Computed values

| Compound | Functional | Remark | ΔE_rxn (species adsorbed separately) [eV] |
|---|---|---|---|
| Ru(C6H6)* → Ru* + C6H6* on the Ru(10-11) surface | RPBE//rev-vdW-DF2 | this method puts whole depositions too far uphill | -0.44 |
| splitting of SiF(CH3)2* into co-products SiFCH3* and CH3* on the (110) face of tungsten | RPBE//rev-vdW-DF2 | not checked against measurements | -0.35 |